Simulation summary

Crystal; Symmetry; Theory; Remark; ΔEf [eV per atom]
Ca2MoFeSi2; P-4m2, No. 115; GGA-PBE; doubtful: it includes the strain energy of another functional's geometry; -0.34
Ag2Cu3NiSn2; Pm, No. 6; GGA-PBEsol; -; 0.00